Formula & Symmetry & Functional & G [GPa] & Young modulus [GPa] \\
\hline
GeSbS & No. 2 & r2SCAN+rVV10 & 12 & 30 \\
VNiAs & Pnma & r2SCAN+rVV10 & 80 & 205 \\
HfNiGe & Pnma & DFT-r2SCAN & 94 & 240 \\
beta-V$_2$Cu$_2$O$_7$ & - & r2SCAN+U & 30 & 81 \\
Co2GaAl & P4/mmm & DFT-r2SCAN & 107 & 270 \\
Y12Ni6Zn & Im-3 & DFT-r2SCAN & 24 & 63 \\
Mn17Fe12 & I-43m & DFT-r2SCAN & 63 & 155 \\
Sc2Ni4Ga3 & R-3m & DFT-r2SCAN & 45 & 120 \\
AlRe$_4$Ti$_5$ & No. 166 & DFT-r2SCAN & 79 & 211 \\
Li2RuO3 & C2/m & DFT-r2SCAN & 76 & 188 \\
Sn$_3$GaBa$_2$ & No. 156 & DFT-r2SCAN & 26 & 63 \\
IrIn$_6$O$_{12}$ & No. 148 & DFT-r2SCAN & 63 & 169 \\